Relaxed structures from a DFT study of Ga on Zr's site next to N on O's site in ZrO2 (P21/c)

They can include metastable forms and reference structures, such as a clean host or a free molecule. Learned potentials proposed many of the starting structures, and made any amorphous part.

A periodic cell (GaNO95Zr47, charge +4), relaxed in HSE06:
144
Lattice="-4.2653 -10.3944 -5.2491 4.2653 -10.3944 5.2491 -11.1837 5.1972 5.2491" pbc="T T T"
Zr -3.372 -10.188 -3.713
O -4.934 -9.07 -2.723
O -4.478 -11.747 -2.508
O -4.478 -6.548 -2.489
O -2.557 -14.637 -1.844
O -7.761 -9.493 -1.813
O -2.607 -9.474 -1.834
O -2.599 -4.37 -1.812
Zr -6.074 -10.634 -1.578
Zr -6.062 -5.391 -1.535
Zr -3.786 -13.208 -1.096
Zr -8.969 -7.988 -1.099
Zr -3.805 -8.005 -1.103
O -2.047 -17.288 -0.793
O -7.257 -12.129 -0.812
O -12.433 -6.893 -0.765
O -2.109 -6.944 -0.753
O -7.27 -6.844 -0.765
O -2.17 -11.948 -0.599
O -0.256 -19.521 -0.106
O -5.347 -14.311 -0.117
O -0.227 -14.293 -0.131
O -10.506 -9.125 -0.128
O -5.443 -9.114 -0.118
O -0.215 -9.122 -0.14
O -10.581 -3.97 -0.134
O -5.41 -3.898 -0.123
O -0.225 -3.944 -0.105
O -4.96 -11.652 0.079
O -10.08 -6.459 0.099
O -4.922 -6.458 0.129
O -8.183 -3.422 0.686
O -3.01 -13.862 0.795
O -8.177 -8.653 0.807
O -13.356 -3.511 0.779
O -3.052 -3.517 0.8
O -3.056 -8.831 0.888
Zr -1.21 -12.901 1.008
Zr -1.313 -17.97 1.13
Zr -6.54 -12.799 1.077
Zr -11.641 -7.578 1.095
Zr -1.337 -7.6 1.115
Zr -6.53 -7.495 1.094
Zr -11.666 -2.391 1.107
Zr -1.329 -2.404 1.1
Zr -6.432 -2.398 1.173
Zr -4.458 -10.163 1.34
Zr 0.941 -10.175 1.43
Zr -4.241 -15.358 1.524
Zr 0.934 -15.416 1.534
Zr -9.379 -10.165 1.503
Zr -4.238 -4.993 1.538
Zr 0.911 -4.972 1.527
Zr -9.413 -4.947 1.5
Zr -4.219 0.261 1.571
O -2.537 -16.451 1.841
O -7.631 -11.224 1.801
O -2.551 -6.115 1.831
O -7.713 -6.033 1.823
O -7.682 -0.932 1.807
O -2.533 -0.886 1.815
O -12.881 -6.152 1.897
O -2.819 -11.45 2.264
O -5.876 -14.287 2.491
O -0.645 -14.301 2.505
O -10.939 -9.052 2.503
O -0.652 -9.08 2.472
O -10.979 -3.854 2.487
O -0.669 -3.882 2.515
O -5.83 -3.823 2.517
O -5.823 1.347 2.492
O -0.152 -11.798 2.64
O -5.553 -9.047 2.624
O -5.365 -16.92 2.719
O -10.479 -11.717 2.729
O -5.376 -11.735 2.728
O -10.496 -6.507 2.715
O -0.21 -6.523 2.743
O -10.502 -1.326 2.744
O -5.35 -1.319 2.742
O -5.428 -6.472 2.754
O -8.602 0.952 3.326
O -8.652 -14.705 3.397
O -3.487 -14.59 3.382
O -8.599 -9.476 3.405
O -3.516 -4.339 3.438
O -8.646 -4.243 3.377
N -2.499 -11.271 3.453
O 1.429 -9.688 3.563
Zr -6.977 -15.879 3.69
Zr -12.041 -10.599 3.686
Zr -6.949 -10.622 3.748
Zr -12.084 -5.397 3.711
Zr -6.989 -5.357 3.729
Zr -1.787 -5.401 3.705
Zr -6.933 -0.201 3.709
Zr -12.064 -0.241 3.751
Ga -0.659 -10.433 3.861
Zr -4.891 -13.301 4.105
Zr -9.797 -7.983 4.106
Zr -9.843 -2.775 4.148
Zr -9.855 2.368 4.149
Zr 0.5 -13.292 4.15
Zr -9.858 -13.22 4.154
Zr 0.516 -7.877 4.188
Zr -4.705 -2.812 4.164
O -3.12 -11.868 4.308
Zr -4.818 -7.828 4.272
O 2.187 -12.168 4.438
O -8.124 -12.108 4.444
O -2.975 -6.995 4.377
O -8.116 -6.887 4.461
O -8.141 -1.66 4.473
O -0.998 -9.108 5.141
O -6.303 -9.117 5.169
O -6.28 -3.936 5.15
O -5.796 -11.681 5.349
O -10.919 -6.46 5.309
O -0.596 -11.672 5.354
O -10.929 -11.638 5.361
O -5.816 -6.466 5.392
O -0.677 -6.448 5.351
O -10.962 -1.272 5.38
O -5.789 -1.26 5.359
O -10.97 3.933 5.37
O -3.862 -8.842 5.832
O -9.055 1.66 6.002
O -9.118 -8.671 6.056
O 1.234 -8.611 6.106
O -9.077 -3.467 6.061
O -3.959 -3.494 6.055
Zr -2.223 -7.617 6.307
Zr -7.358 -2.354 6.349
Zr -7.422 -7.598 6.399
Zr -5.135 -10.19 6.767
Zr -5.172 -4.967 6.818
O -8.57 -11.315 7.103
O -3.482 -6.181 7.055
O -8.553 -6.036 7.076
O -8.575 -0.901 7.112
O -6.717 -9.078 7.773
O -6.745 -3.852 7.787
O -6.276 -6.536 8.009
Zr -7.843 -5.427 9.011

A periodic cell (GaNO95Zr47, charge +3, net moment 1 μB), relaxed in HSE06:
144
Lattice="-4.2653 -10.3944 -5.2491 4.2653 -10.3944 5.2491 -11.1837 5.1972 5.2491" pbc="T T T"
Zr -3.367 -10.185 -3.709
O -4.928 -9.067 -2.722
O -4.481 -11.743 -2.503
O -4.475 -6.541 -2.481
O -2.551 -14.621 -1.871
O -7.752 -9.487 -1.827
O -2.601 -9.472 -1.827
O -2.6 -4.33 -1.817
Zr -6.067 -10.63 -1.559
Zr -6.064 -5.401 -1.526
Zr -3.789 -13.219 -1.096
Zr -8.962 -7.998 -1.096
Zr -3.807 -8.011 -1.09
O -2.071 -17.238 -0.757
O -7.265 -12.115 -0.804
O -12.431 -6.885 -0.761
O -7.257 -6.868 -0.756
O -2.113 -6.932 -0.747
O -2.182 -11.953 -0.603
O -0.236 -19.515 -0.108
O -5.36 -14.313 -0.127
O -0.236 -14.288 -0.115
O -10.504 -9.126 -0.129
O -5.407 -9.132 -0.105
O -0.216 -9.12 -0.119
O -10.577 -3.97 -0.13
O -5.4 -3.907 -0.127
O -0.227 -3.935 -0.112
O -4.96 -11.662 0.092
O -10.078 -6.467 0.11
O -4.919 -6.463 0.136
O -8.191 -3.448 0.695
O -3.002 -13.925 0.76
O -8.164 -8.678 0.801
O -13.345 -3.519 0.779
O -3.057 -3.495 0.795
O -3.037 -8.816 0.902
Zr -1.31 -17.965 1.128
Zr -1.264 -12.851 1.065
Zr -6.539 -12.798 1.08
Zr -11.643 -7.577 1.1
Zr -1.336 -7.589 1.119
Zr -6.509 -7.524 1.099
Zr -11.664 -2.386 1.113
Zr -6.461 -2.385 1.129
Zr -1.328 -2.391 1.098
Zr -4.385 -10.212 1.388
Zr -4.24 -15.377 1.517
Zr 0.919 -15.395 1.538
Zr -9.385 -10.166 1.511
Zr 0.95 -10.164 1.474
Zr -9.412 -4.954 1.503
Zr -4.242 -4.978 1.53
Zr 0.912 -4.972 1.523
Zr -4.216 0.248 1.556
O -7.661 -11.249 1.818
O -7.715 -6.06 1.824
O -2.546 -6.1 1.827
O -7.697 -0.933 1.814
O -2.539 -0.897 1.83
O -2.542 -16.485 1.86
O -12.881 -6.156 1.906
O -2.824 -11.544 2.147
O -5.868 -14.294 2.484
O -0.652 -14.274 2.512
O -0.64 -9.069 2.51
O -10.942 -9.048 2.506
O -10.98 -3.856 2.498
O -0.669 -3.881 2.509
O -5.832 -3.822 2.496
O -5.816 1.339 2.484
O -5.537 -9.064 2.621
O -5.371 -16.934 2.729
O -10.49 -11.712 2.739
O -5.402 -11.749 2.73
O -0.177 -11.733 2.689
O -10.505 -6.507 2.735
O -0.206 -6.524 2.743
O -10.51 -1.323 2.746
O -5.358 -1.321 2.733
O -5.422 -6.481 2.751
O -8.598 0.958 3.322
O -8.64 -14.699 3.391
O -3.507 -14.656 3.387
N -2.728 -11.129 3.416
O -8.598 -9.465 3.403
O -3.516 -4.335 3.431
O -8.639 -4.241 3.365
O 1.609 -9.535 3.453
Zr -6.967 -15.87 3.697
Zr -12.048 -10.591 3.706
Zr -6.952 -10.627 3.747
Zr -12.084 -5.402 3.732
Zr -6.987 -5.364 3.717
Zr -1.783 -5.407 3.706
Zr -12.077 -0.233 3.747
Zr -6.932 -0.204 3.704
Ga -0.976 -10.434 3.838
Zr -4.859 -13.301 4.098
Zr -9.816 -7.988 4.128
Zr -9.845 -2.783 4.148
Zr -4.708 -2.812 4.15
Zr -9.849 2.369 4.145
Zr -9.852 -13.218 4.154
Zr 0.482 -13.247 4.151
Zr 0.539 -7.923 4.168
O -3.144 -11.975 4.29
Zr -4.808 -7.844 4.262
O -2.971 -7.001 4.371
O -8.138 -12.098 4.458
O 2.166 -12.112 4.457
O -8.126 -6.878 4.469
O -8.148 -1.651 4.474
O -0.995 -9.102 5.137
O -6.275 -3.939 5.134
O -6.298 -9.118 5.161
O -0.653 -11.653 5.346
O -10.939 -6.464 5.345
O -5.816 -11.68 5.357
O -10.928 -11.64 5.371
O -5.808 -6.47 5.381
O -0.683 -6.453 5.358
O -10.962 -1.268 5.377
O -5.795 -1.263 5.36
O -10.959 3.932 5.375
O -3.863 -8.833 5.845
O -9.102 -8.685 6.048
O -9.058 -3.486 6.022
O -3.955 -3.499 6.041
O -9.048 1.653 5.99
O 1.256 -8.652 6.071
Zr -2.219 -7.613 6.313
Zr -7.363 -2.354 6.347
Zr -7.413 -7.598 6.389
Zr -5.137 -10.192 6.761
Zr -5.159 -4.966 6.805
O -8.583 -11.313 7.111
O -3.472 -6.174 7.054
O -8.563 -6.072 7.084
O -8.585 -0.915 7.122
O -6.713 -9.076 7.769
O -6.719 -3.849 7.77
O -6.261 -6.535 7.999
Zr -7.822 -5.414 8.996

A periodic cell (GaNO95Zr47, charge +2), relaxed in HSE06:
144
Lattice="-4.2653 -10.3944 -5.2491 4.2653 -10.3944 5.2491 -11.1837 5.1972 5.2491" pbc="T T T"
Zr -3.367 -10.185 -3.704
O -4.929 -9.069 -2.714
O -4.481 -11.739 -2.493
O -4.473 -6.546 -2.476
O -2.56 -14.631 -1.873
O -7.75 -9.49 -1.827
O -2.6 -9.48 -1.821
O -2.601 -4.319 -1.817
Zr -6.055 -10.621 -1.531
Zr -6.062 -5.412 -1.524
Zr -3.792 -13.22 -1.089
Zr -8.954 -8.004 -1.096
Zr -3.812 -8.026 -1.068
O -2.08 -17.239 -0.754
O -7.264 -12.109 -0.802
O -12.423 -6.882 -0.768
O -7.244 -6.888 -0.757
O -2.114 -6.931 -0.747
O -2.161 -11.986 -0.638
O -0.233 -19.52 -0.107
O -5.366 -14.321 -0.129
O -0.227 -14.302 -0.119
O -10.506 -9.127 -0.131
O -5.389 -9.141 -0.08
O -0.217 -9.125 -0.115
O -10.566 -3.96 -0.129
O -5.394 -3.912 -0.139
O -0.228 -3.935 -0.112
O -4.948 -11.669 0.115
O -10.073 -6.466 0.112
O -4.917 -6.464 0.141
O -8.184 -3.449 0.695
O -3.001 -13.941 0.756
O -8.167 -8.685 0.803
O -13.346 -3.523 0.779
O -3.064 -3.481 0.795
O -3.03 -8.795 0.913
Zr -1.312 -17.968 1.128
Zr -6.534 -12.794 1.083
Zr -1.275 -12.832 1.09
Zr -11.641 -7.574 1.098
Zr -6.487 -7.556 1.106
Zr -1.341 -7.587 1.123
Zr -11.662 -2.389 1.111
Zr -6.478 -2.358 1.08
Zr -1.334 -2.385 1.103
Zr -4.24 -15.381 1.516
Zr 0.916 -15.394 1.537
Zr -4.309 -10.261 1.484
Zr -9.392 -10.167 1.513
Zr 0.941 -10.164 1.493
Zr -9.405 -4.954 1.497
Zr -4.25 -4.967 1.524
Zr 0.908 -4.973 1.524
Zr -4.217 0.237 1.546
O -7.689 -11.264 1.825
O -7.708 -6.069 1.817
O -2.542 -6.083 1.822
O -7.706 -0.928 1.823
O -2.536 -0.896 1.838
O -2.542 -16.498 1.861
O -12.874 -6.147 1.895
O -2.761 -11.546 2.051
O -5.854 -14.294 2.479
O -0.649 -14.272 2.506
O -0.627 -9.06 2.519
O -10.95 -9.048 2.503
O -10.977 -3.858 2.5
O -0.672 -3.877 2.509
O -5.833 -3.812 2.477
O -5.813 1.336 2.482
O -5.569 -9.061 2.631
O -5.368 -16.94 2.733
O -5.439 -11.765 2.725
O -10.501 -11.715 2.742
O -0.192 -11.717 2.705
O -10.504 -6.51 2.737
O -5.412 -6.485 2.749
O -0.207 -6.522 2.747
O -5.361 -1.317 2.723
O -10.513 -1.325 2.751
N -2.912 -10.939 3.327
O -8.602 0.953 3.333
O -8.634 -14.697 3.388
O -3.503 -14.679 3.388
O -8.607 -9.465 3.404
O 1.657 -9.5 3.427
O -3.519 -4.332 3.43
O -8.636 -4.244 3.359
Zr -6.951 -15.855 3.7
Zr -12.058 -10.595 3.714
Zr -6.958 -10.627 3.746
Zr -12.082 -5.409 3.735
Zr -6.981 -5.37 3.704
Zr -1.786 -5.411 3.707
Zr -12.084 -0.233 3.748
Zr -6.933 -0.208 3.702
Ga -1.14 -10.45 3.814
Zr -4.81 -13.27 4.095
Zr 0.471 -13.228 4.145
Zr -9.824 -7.993 4.134
Zr -9.847 -2.79 4.149
Zr -4.71 -2.81 4.138
Zr -9.846 2.369 4.146
Zr -9.852 -13.22 4.152
Zr 0.529 -7.95 4.162
O -3.213 -11.918 4.275
Zr -4.804 -7.867 4.252
O -2.967 -7.011 4.363
O -8.155 -12.094 4.462
O 2.162 -12.099 4.463
O -8.128 -6.875 4.469
O -8.151 -1.655 4.472
O -1.005 -9.112 5.131
O -6.272 -3.94 5.123
O -6.302 -9.119 5.165
O -0.675 -11.647 5.331
O -5.846 -11.671 5.368
O -10.933 -11.65 5.376
O -10.939 -6.467 5.357
O -5.802 -6.476 5.373
O -0.684 -6.459 5.36
O -10.961 -1.268 5.377
O -5.801 -1.264 5.356
O -10.956 3.93 5.379
O -3.875 -8.816 5.869
O -9.096 -8.69 6.047
O -9.054 -3.497 6.013
O -3.955 -3.5 6.032
O -9.05 1.659 5.994
O 1.257 -8.667 6.061
Zr -2.216 -7.615 6.314
Zr -7.368 -2.359 6.344
Zr -7.41 -7.596 6.383
Zr -5.144 -10.194 6.76
Zr -5.147 -4.967 6.794
O -3.46 -6.163 7.049
O -8.586 -11.313 7.113
O -8.57 -6.086 7.09
O -8.588 -0.918 7.116
O -6.713 -9.074 7.77
O -6.71 -3.854 7.761
O -6.255 -6.535 7.996
Zr -7.816 -5.415 8.991

A periodic cell (GaNO95Zr47, charge +4), relaxed in DD-r2SCAN (20.6% exact exchange):
144
Lattice="-4.2734 -10.3983 -5.2344 4.2734 -10.3983 5.2344 -11.1317 5.1992 5.2344" pbc="T T T"
Zr -3.379 -10.201 -3.703
O -4.938 -9.075 -2.709
O -4.468 -11.758 -2.505
O -4.467 -6.556 -2.489
O -2.573 -14.671 -1.815
O -7.764 -9.528 -1.785
O -2.62 -9.5 -1.815
O -2.62 -4.404 -1.785
Zr -6.061 -10.637 -1.571
Zr -6.048 -5.394 -1.531
Zr -3.782 -13.213 -1.092
Zr -8.948 -7.99 -1.095
Zr -3.799 -8.009 -1.099
O -2.021 -17.336 -0.819
O -7.22 -12.165 -0.832
O -2.089 -6.972 -0.768
O -12.382 -6.922 -0.781
O -7.233 -6.877 -0.784
O -2.159 -11.967 -0.608
O -0.262 -19.537 -0.099
O -5.341 -14.324 -0.111
O -0.234 -14.305 -0.126
O -10.482 -9.135 -0.121
O -5.432 -9.126 -0.109
O -0.221 -9.132 -0.135
O -10.554 -3.976 -0.128
O -0.231 -3.954 -0.098
O -5.402 -3.907 -0.12
O -4.94 -11.661 0.074
O -10.042 -6.463 0.094
O -4.898 -6.464 0.124
O -8.165 -3.414 0.698
O -3.016 -13.848 0.813
O -8.17 -8.635 0.829
O -13.33 -3.495 0.794
O -3.059 -3.496 0.82
O -3.051 -8.826 0.899
Zr -1.208 -12.907 1.014
Zr -1.304 -17.987 1.126
Zr -6.515 -12.814 1.074
Zr -11.6 -7.592 1.091
Zr -1.327 -7.615 1.114
Zr -6.502 -7.511 1.094
Zr -11.627 -2.401 1.105
Zr -1.321 -2.414 1.098
Zr -6.409 -2.403 1.167
Zr -4.437 -10.182 1.342
Zr 0.941 -10.188 1.423
Zr -4.223 -15.373 1.519
Zr 0.934 -15.429 1.528
Zr -9.345 -10.18 1.499
Zr -9.379 -4.96 1.497
Zr -4.222 -5.004 1.533
Zr 0.913 -4.984 1.523
Zr -4.202 0.251 1.567
O -2.503 -16.438 1.811
O -7.574 -11.202 1.772
O -2.52 -6.099 1.806
O -7.663 -6.018 1.799
O -7.642 -0.922 1.791
O -2.498 -0.863 1.787
O -12.822 -6.14 1.874
O -2.78 -11.437 2.256
O -5.855 -14.293 2.49
O -0.64 -14.306 2.503
O -10.904 -9.059 2.501
O -0.64 -9.089 2.473
O -10.942 -3.858 2.485
O -0.665 -3.886 2.515
O -5.81 -3.827 2.516
O -5.803 1.346 2.492
O -0.138 -11.806 2.633
O -5.539 -9.059 2.619
O -5.33 -16.931 2.706
O -10.429 -11.729 2.716
O -5.333 -11.744 2.719
O -10.449 -6.518 2.703
O -5.392 -6.485 2.741
O -0.192 -6.532 2.731
O -10.456 -1.334 2.733
O -5.316 -1.325 2.728
O -8.579 0.928 3.337
O -8.629 -14.739 3.405
O -3.473 -14.618 3.388
N -2.46 -11.272 3.446
O -8.581 -9.514 3.419
O -8.626 -4.276 3.392
O -3.513 -4.372 3.452
O 1.412 -9.73 3.587
Zr -6.94 -15.883 3.68
Zr -11.99 -10.603 3.678
Zr -6.91 -10.624 3.738
Zr -12.034 -5.398 3.699
Zr -6.95 -5.361 3.72
Zr -1.769 -5.404 3.696
Zr -12.015 -0.241 3.743
Zr -6.897 -0.201 3.701
Ga -0.615 -10.438 3.857
Zr -4.858 -13.305 4.097
Zr 0.515 -13.298 4.137
Zr -9.813 -13.226 4.141
Zr -9.755 -7.989 4.095
Zr -9.799 -2.776 4.138
Zr -9.814 2.37 4.14
Zr 0.527 -7.88 4.175
Zr -4.676 -2.812 4.152
O -3.072 -11.893 4.288
Zr -4.78 -7.837 4.253
O -2.929 -7.03 4.34
O 2.22 -12.206 4.402
O -8.062 -12.144 4.407
O -8.058 -6.918 4.43
O -8.084 -1.689 4.445
O -0.98 -9.123 5.131
O -6.249 -3.945 5.142
O -6.269 -9.126 5.158
O -5.751 -11.686 5.331
O -0.563 -11.679 5.332
O -10.87 -11.645 5.34
O -10.865 -6.465 5.291
O -0.647 -6.453 5.33
O -5.743 -1.263 5.339
O -5.771 -6.47 5.371
O -10.903 -1.276 5.362
O -10.911 3.931 5.35
O -3.837 -8.837 5.832
O -9.024 1.68 6.006
O -9.087 -8.653 6.063
O 1.233 -8.591 6.112
O -3.943 -3.473 6.06
O -9.047 -3.449 6.071
Zr -2.187 -7.633 6.288
Zr -7.311 -2.366 6.335
Zr -7.376 -7.609 6.382
Zr -5.096 -10.204 6.75
Zr -5.131 -4.98 6.798
O -3.428 -6.168 7.014
O -8.486 -6.018 7.04
O -8.499 -11.296 7.06
O -8.504 -0.88 7.072
O -6.675 -9.083 7.757
O -6.703 -3.857 7.773
O -6.222 -6.544 7.982
Zr -7.786 -5.429 8.988

A periodic cell (GaNO95Zr47, charge +3, net moment 1 μB), relaxed in DD-r2SCAN (20.6% exact exchange):
144
Lattice="-4.2734 -10.3983 -5.2344 4.2734 -10.3983 5.2344 -11.1317 5.1992 5.2344" pbc="T T T"
Zr -3.373 -10.197 -3.701
O -4.933 -9.073 -2.711
O -4.471 -11.753 -2.502
O -4.464 -6.549 -2.484
O -2.565 -14.65 -1.848
O -7.756 -9.521 -1.801
O -2.615 -9.497 -1.811
O -2.619 -4.362 -1.792
Zr -6.054 -10.632 -1.556
Zr -6.05 -5.403 -1.524
Zr -3.785 -13.223 -1.094
Zr -8.941 -8 -1.096
Zr -3.802 -8.013 -1.09
O -2.047 -17.279 -0.782
O -7.228 -12.151 -0.828
O -2.094 -6.959 -0.765
O -12.382 -6.911 -0.779
O -7.22 -6.899 -0.777
O -2.172 -11.97 -0.612
O -0.243 -19.529 -0.104
O -5.353 -14.326 -0.122
O -0.241 -14.3 -0.113
O -10.481 -9.135 -0.125
O -5.399 -9.141 -0.101
O -0.222 -9.13 -0.116
O -10.552 -3.976 -0.126
O -5.391 -3.914 -0.125
O -0.233 -3.944 -0.107
O -4.94 -11.669 0.085
O -10.04 -6.47 0.102
O -4.896 -6.468 0.128
O -8.175 -3.439 0.706
O -3.007 -13.913 0.774
O -8.157 -8.659 0.819
O -13.319 -3.503 0.791
O -3.065 -3.473 0.814
O -3.036 -8.808 0.91
Zr -1.3 -17.981 1.123
Zr -1.26 -12.858 1.067
Zr -6.514 -12.813 1.075
Zr -11.603 -7.589 1.094
Zr -1.327 -7.603 1.115
Zr -6.483 -7.539 1.095
Zr -11.625 -2.396 1.108
Zr -6.438 -2.39 1.12
Zr -1.32 -2.402 1.094
Zr -4.368 -10.227 1.383
Zr -4.223 -15.391 1.51
Zr 0.92 -15.408 1.53
Zr -9.351 -10.18 1.504
Zr 0.95 -10.177 1.466
Zr -9.379 -4.966 1.498
Zr -4.227 -4.988 1.523
Zr 0.914 -4.984 1.517
Zr -4.199 0.239 1.549
O -2.509 -16.47 1.831
O -7.605 -11.226 1.786
O -2.515 -6.083 1.799
O -7.666 -6.044 1.798
O -7.656 -0.921 1.795
O -2.504 -0.873 1.799
O -12.824 -6.145 1.883
O -2.788 -11.531 2.137
O -5.848 -14.299 2.481
O -0.647 -14.279 2.508
O -10.907 -9.054 2.501
O -0.636 -9.078 2.507
O -10.945 -3.859 2.494
O -0.665 -3.885 2.507
O -5.813 -3.826 2.493
O -5.796 1.338 2.481
O -5.523 -9.075 2.614
O -5.336 -16.945 2.713
O -5.361 -11.758 2.718
O -10.439 -11.723 2.722
O -0.163 -11.74 2.679
O -10.457 -6.516 2.721
O -5.386 -6.493 2.734
O -0.187 -6.534 2.729
O -10.463 -1.33 2.733
O -5.324 -1.327 2.715
O -8.574 0.936 3.329
O -8.618 -14.73 3.396
O -3.497 -14.685 3.393
N -2.694 -11.135 3.413
O -8.58 -9.5 3.414
O -3.512 -4.368 3.442
O -8.618 -4.272 3.378
O 1.587 -9.579 3.473
Zr -6.931 -15.874 3.684
Zr -11.996 -10.594 3.694
Zr -6.913 -10.628 3.734
Zr -12.034 -5.403 3.719
Zr -6.947 -5.367 3.705
Zr -1.765 -5.409 3.694
Zr -12.029 -0.233 3.736
Zr -6.896 -0.204 3.693
Ga -0.941 -10.438 3.83
Zr -4.828 -13.304 4.089
Zr 0.497 -13.251 4.136
Zr -9.807 -13.222 4.138
Zr -9.773 -7.992 4.115
Zr -9.801 -2.783 4.136
Zr -4.68 -2.812 4.134
Zr -9.808 2.372 4.132
Zr -4.771 -7.852 4.24
Zr 0.549 -7.925 4.154
O -3.09 -12.01 4.268
O -2.925 -7.035 4.331
O 2.199 -12.151 4.419
O -8.076 -12.132 4.419
O -8.068 -6.909 4.434
O -8.092 -1.677 4.443
O -6.264 -9.127 5.147
O -0.978 -9.116 5.126
O -6.245 -3.946 5.124
O -5.771 -11.685 5.336
O -0.619 -11.657 5.32
O -10.868 -11.646 5.347
O -10.883 -6.468 5.325
O -0.653 -6.458 5.334
O -5.749 -1.265 5.336
O -5.762 -6.474 5.357
O -10.904 -1.271 5.356
O -10.901 3.931 5.352
O -3.838 -8.827 5.841
O -9.029 -3.465 6.031
O -3.939 -3.478 6.043
O -9.015 1.67 5.989
O -9.071 -8.667 6.052
O 1.255 -8.631 6.077
Zr -2.183 -7.627 6.291
Zr -7.315 -2.364 6.329
Zr -7.366 -7.608 6.369
Zr -5.099 -10.205 6.742
Zr -5.119 -4.977 6.782
O -3.42 -6.162 7.011
O -8.492 -6.051 7.04
O -8.514 -11.296 7.067
O -8.514 -0.895 7.08
O -6.672 -9.081 7.75
O -6.679 -3.853 7.753
O -6.206 -6.543 7.969
Zr -7.766 -5.415 8.97

A periodic cell (GaNO95Zr47, charge +2), relaxed in DD-r2SCAN (20.6% exact exchange):
144
Lattice="-4.2734 -10.3983 -5.2344 4.2734 -10.3983 5.2344 -11.1317 5.1992 5.2344" pbc="T T T"
Zr -3.374 -10.196 -3.696
O -4.934 -9.073 -2.703
O -4.471 -11.748 -2.492
O -4.462 -6.552 -2.478
O -2.574 -14.66 -1.849
O -7.754 -9.523 -1.801
O -2.613 -9.504 -1.803
O -2.62 -4.348 -1.792
Zr -6.043 -10.624 -1.527
Zr -6.049 -5.412 -1.521
Zr -3.788 -13.223 -1.087
Zr -8.934 -8.005 -1.095
Zr -3.806 -8.026 -1.068
O -2.059 -17.275 -0.775
O -7.227 -12.144 -0.825
O -2.095 -6.957 -0.763
O -12.376 -6.908 -0.785
O -7.21 -6.917 -0.778
O -2.149 -12.005 -0.649
O -0.24 -19.533 -0.102
O -5.359 -14.332 -0.124
O -0.233 -14.313 -0.115
O -10.484 -9.134 -0.127
O -5.381 -9.149 -0.076
O -0.224 -9.133 -0.11
O -10.542 -3.966 -0.124
O -5.386 -3.917 -0.135
O -0.235 -3.942 -0.107
O -4.927 -11.675 0.108
O -10.036 -6.468 0.104
O -4.895 -6.467 0.133
O -8.169 -3.439 0.707
O -3.006 -13.927 0.772
O -8.16 -8.666 0.821
O -13.32 -3.507 0.792
O -3.071 -3.458 0.814
O -3.032 -8.783 0.923
Zr -1.304 -17.982 1.124
Zr -6.51 -12.808 1.079
Zr -1.27 -12.84 1.091
Zr -11.602 -7.586 1.093
Zr -6.464 -7.568 1.102
Zr -1.332 -7.599 1.121
Zr -11.624 -2.398 1.106
Zr -6.455 -2.363 1.074
Zr -1.325 -2.394 1.1
Zr -4.224 -15.394 1.51
Zr 0.916 -15.407 1.53
Zr -4.295 -10.27 1.478
Zr -9.36 -10.18 1.506
Zr 0.942 -10.176 1.488
Zr -9.372 -4.965 1.493
Zr -4.234 -4.977 1.517
Zr 0.91 -4.983 1.519
Zr -4.2 0.229 1.539
O -2.51 -16.483 1.834
O -7.636 -11.243 1.794
O -7.66 -6.053 1.792
O -2.511 -6.065 1.795
O -7.666 -0.916 1.806
O -2.502 -0.872 1.809
O -12.817 -6.134 1.873
O -2.729 -11.526 2.039
O -5.835 -14.3 2.477
O -0.645 -14.275 2.504
O -10.916 -9.052 2.5
O -0.624 -9.069 2.518
O -10.942 -3.861 2.497
O -0.668 -3.88 2.507
O -5.815 -3.817 2.475
O -5.794 1.335 2.479
O -5.559 -9.072 2.622
O -5.334 -16.95 2.718
O -5.402 -11.775 2.713
O -10.451 -11.725 2.726
O -0.179 -11.722 2.698
O -10.456 -6.517 2.724
O -5.377 -6.496 2.733
O -0.189 -6.531 2.733
O -10.467 -1.331 2.737
O -5.327 -1.322 2.706
N -2.885 -10.935 3.327
O -8.579 0.932 3.34
O -8.612 -14.727 3.394
O -3.493 -14.704 3.394
O -8.589 -9.498 3.415
O 1.643 -9.535 3.442
O -3.515 -4.364 3.441
O -8.614 -4.272 3.37
Zr -6.916 -15.859 3.688
Zr -12.007 -10.597 3.703
Zr -6.921 -10.628 3.733
Zr -12.031 -5.408 3.723
Zr -6.942 -5.372 3.693
Zr -1.768 -5.412 3.695
Zr -12.036 -0.232 3.737
Zr -6.897 -0.207 3.691
Ga -1.115 -10.454 3.806
Zr -4.783 -13.272 4.086
Zr -9.808 -13.224 4.138
Zr 0.485 -13.231 4.131
Zr -9.782 -7.995 4.121
Zr 0.54 -7.953 4.149
Zr -9.804 -2.79 4.137
Zr -4.682 -2.809 4.123
Zr -9.805 2.373 4.134
Zr -4.766 -7.876 4.23
O -3.167 -11.942 4.256
O -2.922 -7.044 4.325
O -8.095 -12.126 4.426
O 2.193 -12.133 4.427
O -8.071 -6.904 4.435
O -8.096 -1.679 4.443
O -0.989 -9.125 5.12
O -6.243 -3.947 5.113
O -6.267 -9.128 5.151
O -5.801 -11.676 5.346
O -0.644 -11.65 5.307
O -10.883 -6.47 5.339
O -5.755 -6.48 5.349
O -0.655 -6.463 5.337
O -5.755 -1.266 5.333
O -10.873 -11.655 5.353
O -10.903 -1.27 5.357
O -10.897 3.93 5.357
O -3.85 -8.81 5.866
O -9.024 -3.477 6.019
O -3.939 -3.479 6.035
O -9.017 1.676 5.994
O -9.064 -8.672 6.05
O 1.256 -8.647 6.066
Zr -2.181 -7.628 6.293
Zr -7.32 -2.368 6.327
Zr -7.362 -7.605 6.363
Zr -5.106 -10.206 6.741
Zr -5.108 -4.978 6.772
O -8.5 -6.066 7.048
O -3.408 -6.15 7.007
O -8.518 -11.297 7.072
O -8.519 -0.899 7.077
O -6.669 -3.857 7.744
O -6.672 -9.079 7.751
O -6.199 -6.543 7.966
Zr -7.758 -5.415 8.965
